TaNbReB (space group Amm2)
functional: PBE
magnetic moment: 0.0 μ_B/atom

KCaBi (space group F-43m)
functional: r2SCAN+rVV10
magnetic moment: 0.0 μ_B/atom

Cu2V4O11 (space group P-1)
functional: r2SCAN
magnetic moment: 0.0 μ_B/atom

Rb2MnVF6 (space group Fm-3m)
functional: r2SCAN+U
magnetic moment: 0.2 μ_B/atom

PaMo6S8 (space group R-3)
functional: r2SCAN
remark: the magnetic order is undecided
magnetic moment: 0.1 μ_B/atom

SrAlSi (space group P-6m2)
functional: r2SCAN
magnetic moment: 0.0 μ_B/atom

CoTeO3 (space group Pnma)
functional: r2SCAN+U
magnetic moment: 0.0 μ_B/atom

Rb2TiVCl6 (space group P-3m1)
functional: r2SCAN+U+rVV10
magnetic moment: 0.0 μ_B/atom

Ra3As2S8 (space group P2_1/c)
functional: r2SCAN+rVV10
magnetic moment: 0.0 μ_B/atom

BaCuSeF (space group Cmme)
functional: HSE06
magnetic moment: 0.0 μ_B/atom

Ag2RuSbO6 (space group R-3)
functional: r2SCAN
magnetic moment: 0.0 μ_B/atom

K3AlH6 (space group I4/mmm)
functional: r2SCAN
magnetic moment: 0.0 μ_B/atom

Ga(OCN)3 (space group Cm)
functional: r2SCAN+rVV10
magnetic moment: 0.0 μ_B/atom

Ba2BiI (space group R-3m)
functional: r2SCAN
magnetic moment: 0.0 μ_B/atom

RbF (space group P6_3/mmc)
functional: r2SCAN
magnetic moment: 0.0 μ_B/atom

NaCN (space group Imm2)
functional: r2SCAN
magnetic moment: 0.0 μ_B/atom

Gd3RhIr2Sn3 (space group P-62m)
functional: r2SCAN
magnetic moment: 0.0 μ_B/atom

KTiF5 (space group Imma)
functional: r2SCAN+U
magnetic moment: 0.0 μ_B/atom

CsKHfTe3 (space group Cmcm)
functional: PBE
magnetic moment: 0.0 μ_B/atom

SrPt3Au2 (space group P6/mmm)
functional: r2SCAN
magnetic moment: 0.0 μ_B/atom

BaCrO2 (space group Cmcm)
functional: r2SCAN+U+rVV10
magnetic moment: 0.0 μ_B/atom

SrLaF5 (space group I4_1md)
functional: r2SCAN
magnetic moment: 0.0 μ_B/atom

La3MnN3 (space group Cmcm)
functional: r2SCAN
magnetic moment: 0.0 μ_B/atom

Na3LuBr6 (space group P2_1/c)
functional: r2SCAN+rVV10
magnetic moment: 0.0 μ_B/atom